At the HISS level, a Si dangling bond (backed by two Si and one Ge, a centre of the Pb family) near the interface of Si<sub>0.5</sub>Ge<sub>0.5</sub>(001)/SiO<sub>2</sub> interface with Si<sub>0.5</sub>Ge<sub>0.5</sub> pseudomorphically strained to Si (0.9 Å into the Si0.5Ge0.5 from interface 1, total charge 0, reaction: Si• + HCl → Si-Cl + H) (remark: one path at one site in one model; the released atom ends up bonded, not free; the products have a lower arrangement; not checked against measurements) shows an E<sub>FS</sub> relative to neutral DB + HCl(g) of 0.22 eV.